First-principles data

crystal, space group, functional, remark, result, expt.
Cu4Zn2SiGeSe6Te2, Pm, r2SCAN meta-GGA, -, volumetric mass density 5.539 g/cm^3; mean distance to the closest neighbouring atom 2.404 Å; lattice parameter along the a axis 6.923 Å; cell length b 7.980 Å; c 6.982 Å; conventional-cell β 109.2 degrees, -
Sc4AlAs3Se3, Pmm2, r2SCAN meta-GGA, -, volumetric mass density 3.532 g/cm^3; mean distance to the closest neighbouring atom 2.519 Å; lattice parameter along the a axis 4.172 Å; cell length b 12.48 Å; c 6.036 Å; average distance from Al to its 4 nearest neighbors 2.490 Å, -
SrPb2Se3, Immm, DFT (PBEsol), -, volumetric mass density 7.050 g/cm^3; mean distance to the closest neighbouring atom 3.067 Å; lattice parameter along the a axis 4.345 Å; cell length b 6.135 Å; c 13.06 Å; average distance from Se to its 6 nearest neighbors 3.073 Å, -
Sr2Pt2Sb3As, Amm2, r2SCAN meta-GGA, -, volumetric mass density 8.153 g/cm^3; mean distance to the closest neighbouring atom 2.799 Å; lattice parameter along the a axis 4.957 Å; cell length b 4.661 Å; c 17.73 Å; average distance from As to its 3 nearest neighbors 2.687 Å, -
W2TiHf2N5, Imm2, r2SCAN meta-GGA, -, volumetric mass density 13.15 g/cm^3; mean distance to the closest neighbouring atom 2.162 Å; lattice parameter along the a axis 3.093 Å; cell length b 4.333 Å; c 15.88 Å; average distance from W to its 6 nearest neighbors 2.190 Å, -
Ba2LaAcO4I2, Amm2, r2SCAN meta-GGA, -, volumetric mass density 5.952 g/cm^3; mean distance to the closest neighbouring atom 2.689 Å; lattice parameter along the a axis 6.108 Å; cell length b 6.107 Å; c 14.34 Å; average distance from Ac to its 4 nearest neighbors 2.421 Å, -
TiTa3NbC4, Cm, r2SCAN meta-GGA, -, volumetric mass density 11.13 g/cm^3; mean distance to the closest neighbouring atom 2.097 Å; lattice parameter along the a axis 9.892 Å; cell length b 4.461 Å; c 6.987 Å; conventional-cell β 134.9 degrees, -
Sc2PtNiZn4, Amm2, r2SCAN meta-GGA, -, volumetric mass density 7.817 g/cm^3; mean distance to the closest neighbouring atom 2.523 Å; lattice parameter along the a axis 7.374 Å; cell length b 3.848 Å; c 9.061 Å; mean nearest-neighbour distance of Sc 2.633 Å, -
SnGe2ZnO4, Pm, rVV10, -, volumetric mass density 4.778 g/cm^3; mean distance to the closest neighbouring atom 1.959 Å; lattice parameter along the a axis 4.552 Å; cell length b 3.245 Å; c 9.416 Å; conventional-cell β 100.6 degrees, -
Sn6Se3S2, C2/m, r2SCAN meta-GGA, -, volumetric mass density 5.763 g/cm^3; mean distance to the closest neighbouring atom 2.753 Å; lattice parameter along the a axis 6.910 Å; cell length b 13.16 Å; c 6.975 Å; conventional-cell β 113.0 degrees, -
RbNaCuP, P21/m, DFT (PBEsol), -, volumetric mass density 3.328 g/cm^3; mean distance to the closest neighbouring atom 2.687 Å; lattice parameter along the a axis 6.133 Å; cell length b 5.260 Å; c 6.396 Å; conventional-cell β 101.0 degrees, -
Y3Sc2SiTe5, C2/m, r2SCAN meta-GGA, -, volumetric mass density 5.205 g/cm^3; mean distance to the closest neighbouring atom 2.904 Å; lattice parameter along the a axis 13.54 Å; cell length b 5.997 Å; c 8.492 Å; conventional-cell β 108.8 degrees, -
Ca3Cu3Ga6SnSi2, C2, r2SCAN meta-GGA, -, volumetric mass density 5.372 g/cm^3; mean distance to the closest neighbouring atom 2.594 Å; lattice parameter along the a axis 5.892 Å; cell length b 10.70 Å; c 9.294 Å; conventional-cell β 107.5 degrees, -
CaWO4, P2/c, DFT (PBEsol), -, volumetric mass density 6.285 g/cm^3; mean distance to the closest neighbouring atom 1.916 Å; lattice parameter along the a axis 5.151 Å; cell length b 5.737 Å; c 5.161 Å; conventional-cell β 94.03 degrees, CaWO4 (I41/a): density = 6.12 g/cm³ (293 K)
IrRuNi6Ge2Si6, R3, r2SCAN meta-GGA, -, volumetric mass density 8.313 g/cm^3; mean distance to the closest neighbouring atom 2.384 Å; lattice parameter along the a axis 6.420 Å; c 16.10 Å; average distance from Ru to its 13 nearest neighbors 2.636 Å; average distance from Ir to its 13 nearest neighbors 2.654 Å, -
AgPd5Al9, R3, r2SCAN meta-GGA, -, volumetric mass density 6.048 g/cm^3; mean distance to the closest neighbouring atom 2.530 Å; lattice parameter along the a axis 7.354 Å; c 15.52 Å; average distance from Ag to its 11 nearest neighbors 2.745 Å; average distance from Pd to its 11 nearest neighbors 2.694 Å, -
Ta3V2Pd, Cmmm, r2SCAN meta-GGA, -, volumetric mass density 13.06 g/cm^3; mean distance to the closest neighbouring atom 2.666 Å; lattice parameter along the a axis 4.608 Å; cell length b 13.04 Å; c 3.179 Å; average distance from V to its 8 nearest neighbors 2.727 Å, -
Cu4Zn2Sn2SeS3Te4, Cm, r2SCAN meta-GGA, -, volumetric mass density 5.548 g/cm^3; mean distance to the closest neighbouring atom 2.416 Å; lattice parameter along the a axis 11.61 Å; cell length b 8.285 Å; c 8.138 Å; conventional-cell β 90.03 degrees, -
GeSi2N4, Pm, r2SCAN meta-GGA, -, volumetric mass density 3.982 g/cm^3; mean distance to the closest neighbouring atom 1.744 Å; lattice parameter along the a axis 7.727 Å; cell length b 2.962 Å; c 7.752 Å; conventional-cell β 119.7 degrees, -
V3SnSe8, P-3m1, r2SCAN+D3(BJ), -, volumetric mass density 5.716 g/cm^3; mean distance to the closest neighbouring atom 2.535 Å; lattice parameter along the a axis 7.140 Å; c 5.944 Å; average distance from Sn to its 6 nearest neighbors 2.660 Å; average distance from V to its 6 nearest neighbors 2.525 Å, -
Mg4Mn3CdS4Te4, Cm, HSE06 hybrid DFT, -, volumetric mass density 3.788 g/cm^3; mean distance to the closest neighbouring atom 2.546 Å; lattice parameter along the a axis 13.89 Å; cell length b 8.632 Å; c 10.15 Å; conventional-cell β 133.1 degrees, -
VW3Co4Ge4, Pm, r2SCAN meta-GGA, -, volumetric mass density 12.00 g/cm^3; mean distance to the closest neighbouring atom 2.386 Å; lattice parameter along the a axis 6.161 Å; cell length b 3.609 Å; c 7.026 Å; conventional-cell β 90.08 degrees, -
V2WGe6, C222, r2SCAN meta-GGA, -, volumetric mass density 9.087 g/cm^3; mean distance to the closest neighbouring atom 2.581 Å; lattice parameter along the a axis 4.810 Å; cell length b 8.323 Å; c 6.587 Å; average distance from Ge to its 10 nearest neighbors 2.704 Å, -
Mn8Co4Si3Ge, P-43m, r2SCAN meta-GGA, doubtful, volumetric mass density 7.549 g/cm^3; mean distance to the closest neighbouring atom 2.444 Å; lattice parameter along the a axis 5.678 Å; average distance from Ge to its 8 nearest neighbors 2.486 Å; average distance from Si to its 8 nearest neighbors 2.450 Å, -
Nb12Mo3W, I4/mmm, r2SCAN meta-GGA, -, volumetric mass density 9.525 g/cm^3; mean distance to the closest neighbouring atom 2.818 Å; lattice parameter along the a axis 9.220 Å; c 6.507 Å; average distance from Mo to its 8 nearest neighbors 2.820 Å; average distance from W to its 8 nearest neighbors 2.826 Å, -
Pt2SeSO8, Amm2, HSE06 hybrid DFT, -, volumetric mass density 7.366 g/cm^3; mean distance to the closest neighbouring atom 1.793 Å; average distance from Se to its 2 nearest neighbors 1.680 Å; average distance from S to its 2 nearest neighbors 1.495 Å, -
Y2Pt10AlGa3, Amm2, r2SCAN meta-GGA, -, volumetric mass density 15.39 g/cm^3; mean distance to the closest neighbouring atom 2.668 Å; lattice parameter along the a axis 5.811 Å; cell length b 5.811 Å; c 15.11 Å; average distance from Al to its 12 nearest neighbors 2.711 Å, -
Ni8PdAuSn2, P-1, r2SCAN meta-GGA, -, volumetric mass density 10.85 g/cm^3; mean distance to the closest neighbouring atom 2.563 Å; lattice parameter along the a axis 4.512 Å; cell length b 5.985 Å; c 6.517 Å; average distance from Au to its 12 nearest neighbors 2.642 Å, -
RhSe2O8, C2/m, rev-vdW-DF2, -, volumetric mass density 4.133 g/cm^3; mean distance to the closest neighbouring atom 1.720 Å; lattice parameter along the a axis 9.596 Å; cell length b 6.867 Å; c 4.847 Å; conventional-cell β 102.0 degrees, -
HfTi3Ga2Si4, Cm, r2SCAN meta-GGA, -, volumetric mass density 6.169 g/cm^3; mean distance to the closest neighbouring atom 2.496 Å; lattice parameter along the a axis 8.268 Å; cell length b 5.631 Å; c 7.428 Å; conventional-cell β 116.7 degrees, -
Rh12Ti3Al, Fmm2, r2SCAN meta-GGA, -, volumetric mass density 10.42 g/cm^3; mean distance to the closest neighbouring atom 2.664 Å; lattice parameter along the a axis 8.715 Å; cell length b 10.95 Å; c 9.397 Å; average distance from Al to its 12 nearest neighbors 2.704 Å, -
MoWRe2S4Te4, Cm, r2SCAN+D3(BJ), -, volumetric mass density 8.288 g/cm^3; mean distance to the closest neighbouring atom 2.492 Å; lattice parameter along the a axis 27.39 Å; cell length b 3.268 Å; c 5.898 Å; conventional-cell β 101.5 degrees, -